DFT results

1. silver aluminum sulfide (AgAlS2) (space group P3m1), biaxially strained by +1.5% in the (11-20) plane, cell otherwise fixed: HSE06 hybrid DFT calculated min. direct gap 2.930 eV [experimental value: unstrained AgAlS2 (chalcopyrite, I-42d): band gap = 3.13 eV]
2. W2Rh3Zn (space group P4/mmm): PET-OMat-S (machine-learned potential) K0 231 GPa
3. Mg2TiGeO6 (space group R3): r2SCAN meta-GGA mass density 4.418 g/cm^3, mean NN distance 1.903 Å, a-axis lattice constant 5.009 Å, c lattice constant 13.75 Å, average distance from Ti to its 6 nearest neighbors 1.978 Å, average distance from Ge to its 6 nearest neighbors 1.917 Å
4. HfV2Si6 (space group C222): PET-OMat-S (machine-learned potential) softest optical mode frequency at q = 0 (negative if unstable) 116.2 cm⁻¹